DFT results

According to PBEsol, a gold dopant on a tin site (AuSn) in cubic Nb3Sn (1 in 8) has a substitution energy E_sub of 0.5 eV.
According to EV93, the (100) surface of CsK2Au2 (Cmc21) (10.3 Å film) has a computed bandgap of 0.0 eV.
According to r2SCAN+SOC, a bismuth dopant on a cadmium site (BiCd) in wurtz-stannite CdCu2S4Sn (1 in 4) (remark: doubtful: it includes the strain energy of another functional's geometry) has a substitution energy E_sub of 2.5 eV.
At the PBEsol level, AsCs2K2Mg4Sb3 (I4mm, no. 107) (remark: doubtful) shows a static εr of 13.
According to SOGGA, Cu4PbS8SnZn2 (Pm, no. 6) (remark: doubtful: it includes the strain energy of another functional's geometry) has a mixing energy relative to Cu2ZnSnS4 and Cu2ZnPbS4 in the Pmn21 structure of 1.718 meV per atom.
According to HSE06, a (111) film of Rh3Ga (about 13 Å thick, with Pt for the outermost Ga) has a density of electronic states g(E) within roughly 0.2 eV on either side of the Fermi level of 0.571 states/eV per atom.
According to LDA, SrReSi (P4/nmm) has a computed bandgap of 0.0 eV.
At the LDA level, Zr2Hf4SeS (Amm2) (remark: doubtful: it includes the strain energy of another functional's geometry) shows a ΔEf of -0.8 eV atom⁻¹.
According to HSE06, the AuPSr (100) surface (I41md, no. 109) (4.3 Å film) (remark: doubtful: this k-mesh is coarse for a metal) has an ionization energy of 2.2 eV.
At the optB86b-vdW level, a neutral native zirconium interstitial (Zr_i) in Ge2TaV2Zr (P4mm, no. 99) (24-atom cell) shows a density of electronic states g(E) within roughly 0.4 eV on either side of the Fermi level of 0.621 states/eV per atom.
At the optB88-vdW level, the (010) surface of Zr2IrZn (P21/m) (8.6 Å film) (remark: doubtful: it includes the strain energy of another functional's geometry) shows a surface energy of 2.1 J m-2.
According to PET-MAD-S 1.6 (machine-learned potential), GaIr2Ta (I4/mmm, no. 139) has a shear modulus (VRH average) of 108.3 GPa, a VRH Young's modulus of 282.8 GPa, a stiffness matrix element C11 of 354.8 GPa, a stiffness matrix element C12 of 214.9 GPa, a stiffness matrix element C13 of 146.5 GPa and a stiffness matrix element C33 of 454.1 GPa.